non-crystalline InGaZnO4 formed by cooling at 270 kelvin per picosecond, O atom (bonded to 1 In, 1 Ga and 1 Zn at 1.84 to 2.13 Å) (the lower in coupling of 2 such), non-defective cell, melt-quench realization 5 by r2SCAN with semicore states (remark: such values missed their lab check; a learned potential made the glass) → NQCC C_Q for ¹⁷O 4.97 MHz